Calculated properties

| crystal | space group | case | theory | remark | result |
|---|---|---|---|---|---|
| Rh1 Sb1 Se4 | C2/m | freestanding sheet, 2 layers thick | PBEsol+DMFT | - | largest persistent d-electron local moment in the paramagnet 0.011 Bohr magnetons; maximum equal-time d-shell moment 1.200 Bohr magnetons |
| NbNi2 | P63/mmc | - | r²SCAN | - | density of states within about 0.4 eV of the Fermi energy 1.276 states/eV per atom |
| (010)-oriented Ag5 Cu4 surface | Fmm2 | 17.6 Å thin film | EAM (force field) | - | specific surface energy 0.99 J/m2 |
| Mo2 S6 Se4 W3 | Cm | freestanding sheet, 2 layers thick | r²SCAN+D3(BJ) | - | E$_{vac}$ − E$_{CBM}$ 4.01 eV |
| Hf2 S5 Se1 Sn1 | - | Zr incorporated on the Hf sublattice (Zr$_\text{Hf}$) (next to 6 S) in a sheet, on 1 of 6 sublattice sites | DFT-LDA | - | theoretical max. energy gap near E$_{F}$ 0.616 eV; theoretical electronic gap between occupied and empty levels 0.616 eV |
| Fe2 Ge3 Sc4 Si1 | Cm | - | GGA-PBEsol | - | total magnetic moment per atom 0.04 μB per atom |
| Cd3Zn2S2Te3 | Cm | neutral H interstitial, 30-atom cell, from the pure elements | r²SCAN+D3(BJ)-ATM | - | energy of formation 1.24 eV |
| Ca5 In1 Si2 | Fmmm | neutral Si vacancy (V$_\text{Si}$), 32-atom supercell, referenced to the pure elements | r²SCAN | - | energy of formation 1.55 eV |
| Ba2 F6 Mg1 | P$\bar{3}$m1 | - | optB88-vdW | - | harmonic mean of the directional hole effective masses 1.780 m_0 |
| Mo1 Nb1 S8 W2 | Pmm2 | neutral Nb self-interstitial (Nb$_\text{i}$), 24-atom supercell | MS-B86bl | doubtful: the cells may differ in a second way, such as a distortion that only some of them made, so their differences needn't come from the stated change | density of states within about 0.4 eV of the Fermi energy 0.257 states/eV per atom |
| La2FeZnO6 | R-3 | neutral O vacancy, 40-atom cell, from the pure elements | WC | doubtful: it includes the strain energy of another functional's geometry | energy of formation 3.17 eV |
| (110)-oriented η-Mn$_{3}$N$_{2}$ surface | - | 5.9 Å thin film | GGA-PBEsol | not the ground state | density of states within about 0.2 eV of the Fermi energy 0.755 states/eV per atom; spin polarization ratio near the Fermi energy -1.11 %; maximum local spin moment 2.447 Bohr magnetons |
| CaMg2Cu4 | - | (100) film, about 13 Å thick (on the ordered crystal's own axes) | GGA-PBEsol | - | density of states within about 0.2 eV of the Fermi energy 0.441 states/eV per atom |
| Al5 Co1 | P$\bar{3}$m1 | - | EAM (force field) | without LO-TO splitting | highest phonon wavenumber at q = 0 (without LO–TO splitting) 306 1/cm |
| (100)-oriented Hf2 Ni1 Zr1 surface | Pnma | 8.8 Å thin film | BEEF-vdW | - | work function φ 3.75 eV |
| Au2 Sb1 Sr2 | Immm | - | HSE | doubtful: it includes the strain energy of another functional's geometry | formation energy from the elements -0.79 eV atom⁻¹ |
| Hf3Sc3Mn2Ru4 | I4/mmm | - | GGA-PBEsol | - | formation energy from the elements -0.46 eV atom⁻¹ |
| Zr3Se4Te2 | - | neutral Se vacancy (site 1 of 2) in a sheet, 27-atom cell | r²SCAN | - | thickness t measured between outermost atomic centres 3.819 Å; average nearest-neighbor outward relaxation at the defect site 0.370 Å; maximum atomic displacement in the host lattice 0.378 Å |
| Fe1 Ga3 Pt2 U3 | P$\bar{6}$ | - | PBEsol+SOC | doubtful | density of states within about 0.4 eV of the Fermi energy 1.552 states/eV per atom; maximum local spin moment 1.368 Bohr magnetons; maximum absolute local orbital moment 1.391 Bohr magnetons; E$_{mix}$ (ref. UPtGa and UFeGa, both P$\bar{6}$2m) -15.82 meV/atom |
| (010)-oriented Cs2 Na1 O4 V1 surface | P2$_{1}$/m | 15.3 Å thin film | GGA-PBEsol | - | specific surface energy 0.34 J/m2 |
| Au1 Ru2 Y5 | Fmmm | - | optB88-vdW | - | density of states within about 0.4 eV of the Fermi energy 0.806 states/eV per atom |
| Ba1 Bi2 F12 | P$\bar{1}$ | - | r²SCAN+D3(BJ) | doubtful | harmonic mean of the directional hole effective masses 7.673 m_0 |
| powellite (CaMoO$_{4}$) | - | (001) surface, 5.7 Å thin film | GGA-PBEsol | - | E$_{vac}$ − E$_{CBM}$ 3.69 eV |
| Mn1 Ni3 S4 | P$\bar{4}$3m | - | r²SCAN+rVV10+SOC | - | density of states within about 0.4 eV of the Fermi energy 0.566 states/eV per atom |
| Ag1 Ca3 S8 Y3 | R$\bar{3}$m | neutral Ag self-interstitial (Ag$_\text{i}$), 30-atom supercell | SCAN+rVV10 | - | theoretical max. energy gap near E$_{F}$ 0.414 eV; theoretical electronic gap between occupied and empty levels 0.000 eV |
| ordered W$_{1.5}$Mo$_{0.5}$C | P2/m | neutral H at an interstitial site (H$_\text{i}$), 36-atom supercell | r²SCAN | - | density of states within about 0.4 eV of the Fermi energy 0.485 states/eV per atom |
| Cl4 F2 K2 Ru1 | C2/m | neutral Ru self-interstitial (Ru$_\text{i}$), 36-atom supercell, referenced to the pure elements | HSE | doubtful: it includes the strain energy of another functional's geometry | energy of formation 1.93 eV |
| Ni2 Pt1 Rh5 | Cm | - | HSE | - | total magnetic moment per atom 0.61 μB per atom |
| Mo2 Se8 V1 W1 | Pmm2 | neutral Se vacancy (Vac$_\text{Se}$) (next to 1 Mo and 2 V), 24-atom supercell | rVV10 | - | average nearest-neighbor outward relaxation at the defect site 0.100 Å; maximum atomic displacement in the host lattice 0.228 Å |
| (100)-oriented H2 In1 O5 P1 surface | P$\bar{1}$ | 10.4 Å thin film | HISS | - | theoretical E$_{g}$ 4.47 eV |
| In1 Ta3 | Pm$\bar{3}$n | - | GGA-PBEsol | - | density of states within about 0.4 eV of the Fermi energy 1.208 states/eV per atom; second-order elastic constant C$_{11}$ 296.4 GPa; second-order elastic constant C$_{12}$ 127.1 GPa; second-order elastic constant C$_{44}$ -4.49 GPa; highest Γ-point phonon frequency of the simulation cell 206.3 1/cm |
| seligmannite CuPbAsS$_{3}$ | - | neutral H at an interstitial site (H$_\text{i}$), 24-atom supercell, referenced to the pure elements | GGA-PBEsol | - | energy of formation 0.78 eV |